First-principles data

* GeSi7 (I-42m), +2% biaxial strain in the (001) plane: HLE17 calculated bandgap 1.20 eV
* Sc$_{4}$AsSb$_{2}$Bi (P2/m, #10), biaxial ε$_{∥}$ = -3.6%, (001) plane: HSE06 volume per atom 23.4 Å³/atom